DFT results

- LiSmO$_{2}$ [Pnma]: r²SCAN density 5.88 g/cm³, energy above competing phases 17 meV/atom [experiment: LiSmO2 (δ, P21/c): density 6.64 g/cm³ (powder, from unit cell)]
- U5N4Te3 [P4/mmm]: GGA-PBE density 11.03 g/cm³, energy above competing phases 26 meV/atom, cohesive energy 6.14 eV/atom, states at Fermi level 1.54 per eV per atom
- Ra$_{2}$HgGe [Fm-3m]: r2SCAN+rVV10 density 8.30 g/cm³, energy above competing phases 11 meV/atom, cohesive energy 2.58 eV/atom
- HoTm3O6 [R3]: GGA-PBE density 9.01 g/cm³, energy above competing phases 50 meV/atom
- CuFe2TiO6 [P1]: r2SCAN+U density 5.16 g/cm³, energy above competing phases 74 meV/atom
- defect chalcopyrite CdGa2Se4 [I-4]: r2SCAN+rVV10 density 5.28 g/cm³, energy above competing phases -18 meV/atom, cohesive energy 3.33 eV/atom [experiment: density 5.32 g/cm³ (defect chalcopyrite)]
- Na$_{3}$Mo$_{2}$Br$_{9}$ [Cm]: r2SCAN+U density 3.74 g/cm³, energy above competing phases 39 meV/atom
- Bi4Te3S3 [R3m]: r2SCAN+D4 density 7.14 g/cm³, energy above competing phases 14 meV/atom
- PdICl [Pc]: r2SCAN+rVV10 density 5.54 g/cm³, energy above competing phases 30 meV/atom, cohesive energy 2.87 eV/atom
- Tm3Pd4Ge4 [Immm]: GGA-PBE density 9.96 g/cm³, energy above competing phases -4 meV/atom, states at Fermi level 0.62 per eV per atom
- Rb$_{13}$O$_{7}$ [Imm2]: r²SCAN density 3.81 g/cm³, energy above competing phases 36 meV/atom, cohesive energy 2.51 eV/atom, states at Fermi level 0.68 per eV per atom
- HfSeS [P3m1]: r²SCAN density 6.42 g/cm³, energy above competing phases 2 meV/atom
- CsVOF$_{3}$ [Pbam]: r2SCAN+U density 4.13 g/cm³, energy above competing phases -4 meV/atom
- AgMoCl$_{6}$ [C2]: r2SCAN+U+rVV10 density 3.38 g/cm³
- Cs$_{2}$Ag$_{2}$F$_{13}$ [P-1]: r²SCAN density 4.08 g/cm³, energy above competing phases 45 meV/atom, cohesive energy 2.49 eV/atom
- Mn3PtN [P4/nmm]: r2SCAN+rVV10 density 9.80 g/cm³, energy above competing phases 112 meV/atom, cohesive energy 4.83 eV/atom, states at Fermi level 0.33 per eV per atom
- LaCo$_{3}$ [R-3m]: r²SCAN density 8.25 g/cm³, energy above competing phases 99 meV/atom, cohesive energy 4.46 eV/atom, states at Fermi level 0.90 per eV per atom
- CsMnF$_{4}$ [Pbam]: r2SCAN+U+rVV10 density 4.50 g/cm³, energy above competing phases -21 meV/atom
- Cs$_{3}$AlO$_{3}$ [C2/m]: r²SCAN density 4.93 g/cm³, energy above competing phases 8 meV/atom, cohesive energy 4.11 eV/atom
- YbMnSi [P4/nmm]: r²SCAN density 7.28 g/cm³, energy above competing phases -52 meV/atom, cohesive energy 3.88 eV/atom, states at Fermi level 0.51 per eV per atom
- Ta$_{3}$Nb$_{2}$B$_{6}$ [Amm2]: GGA-PBE density 11.09 g/cm³, energy above competing phases 0 meV/atom, cohesive energy 7.70 eV/atom, states at Fermi level 0.26 per eV per atom
- SrHfO$_{3}$ [R-3c]: r²SCAN density 7.61 g/cm³, energy above competing phases -44 meV/atom, cohesive energy 6.98 eV/atom [experiment: SrHfO3 (perovskite): density 7.74 g/cm³ (from unit-cell volume)]
- CaLaIn$_{4}$ [P6$_{3}$/mmc]: r²SCAN density 6.23 g/cm³, energy above competing phases 32 meV/atom, cohesive energy 3.20 eV/atom, states at Fermi level 0.64 per eV per atom
- LaRuAsO [P4/nmm]: r2SCAN+rVV10 density 7.65 g/cm³, energy above competing phases -132 meV/atom, cohesive energy 6.32 eV/atom, states at Fermi level 0.22 per eV per atom